## diffusion of the interstitial N along the Σ3 (111)[1-10] symmetric tilt grain boundary in CsCl-type NiAl
GGA-PBEsol results
remark: not checked against measurements
defect segregation energy with respect to bulk NiAl (negative = bound): -1.15 eV